Calculated properties

DFT (PBEsol) predicts that the band of the bend of OH bonded to Si (mixed with the Si-O stretch of OH bonded to Si; motion of the slab's own bonds; the lower in wavenumber of 2 such; one mode per cell) at the reacting site before the step O-MoCl4* + BEt3 → O-MoEtCl3* + BEt2Cl (earlier: MoCl5 binds at O-H and loses Cl as HCl) on Q³ α-cristobalite SiO2(101) surface (4.9 SiOH nm⁻²) (in-plane cell area of 1.6 nm²) (remark: such values missed their lab check in r2SCAN+rVV10) has a harmonic vibrational frequency of 887 cm-1.
DFT (PBEsol) gives the band of the skeletal bend at C bonded to O, two Ru and W (mixed with the skeletal bend at C bonded to O and W; skeletal bend at W bonded to five C and four Ru; the highest in wavenumber of 3 such; one mode per cell) at the reacting site after the step W(CO)6 → W(CO)5* + CO* on clean Ru(0001) (in-plane cell area of 1.0 nm²) (remark: such values missed their lab check in r2SCAN+rVV10; the product may have lower forms) a harmonic vibrational frequency of 517 cm-1.
rev-vdW-DF2 predicts that the band of the O-H stretch of weakly hydrogen-bonded OH bonded to two Hf (the lower in wavenumber of 2 such; one mode per cell) at the reacting site before the step O-H* + O-HfCl3* → (O)2HfCl2* + HCl (earlier: HfCl4 binds at O-H and loses Cl as HCl) on a-HfO2 with 6.7 surface OH sites per nm² (in-plane cell area of 1.2 nm²) (remark: such values missed their lab check in r2SCAN+rVV10; one small patch, and a learned potential made the glass) has a harmonic vibrational frequency of 3527 cm-1.
rev-vdW-DF2 gives the band of the Ge-O stretch of OH bonded to Ge (2 modes per cell) at the reacting site after the step O-H* + HfCl4 → O-HfCl3* + HCl on (2×1)-reconstructed Ge(100) surface with each dimer capped by one OH and one H and all OH on the same side of the row (in-plane cell area of 1.3 nm²) (remark: the product may have lower forms) an intensity-weighted harmonic frequency ΣI_iω_i/ΣI_i of 616 cm-1.
RPBE at r2SCAN's lattice predicts that an aluminum-on-gallium substitution adjacent to a gallium vacancy defect in GaInO4Zn [P2/m] (Ga and Zn ordered in rows, charge -3, C1 symmetry, local vibrational mode: the highest of 2 found about its light atoms, mainly a stretch of O-Al) (remark: its lab check passed, but had no case like this) has a harmonic frequency of 797 cm-1.
PBEsol at r2SCAN's lattice gives a carbon-on-oxygen substitution adjacent to a zinc-on-aluminum substitution in alpha-Al2O3 (charge +2, C1 symmetry, local vibrational mode: the highest of 2) (remark: its lab check passed, but had no case like this) a harmonic frequency of 1016 cm-1.
DFT (PBEsol) gives the band of the umbrella of CH3 bonded to N (3 modes per cell) at the reacting site after the step Si-H* + Hf(NEtMe)4 → Si-Hf(NEtMe)3* + HNEtMe on dimerized 2×1 (100) surface of Si0.5Ge0.5 with one hydrogen atom chemisorbed on each dimer atom (in-plane cell area of 1.2 nm²) (remark: one random arrangement of the alloy; the product may have lower forms) an intensity-weighted harmonic frequency ΣI_iω_i/ΣI_i of 1372 cm-1.
DFT (PBEsol) gives the band of the bend of CH bonded to two C and Ru (the 5th highest in wavenumber of 5 such; one mode per cell) at the reacting site after the step Si-H* + Ru(EtCp)(dmpd) → Si-Ru(EtCp)* + Hdmpd (dmpd = 2,4-dimethylpentadienyl) on H-terminated Si(100)-(2×1) (one H per dimer atom) (in-plane cell area of 1.2 nm²) (remark: the product may have lower forms) a harmonic vibrational frequency of 780 cm-1.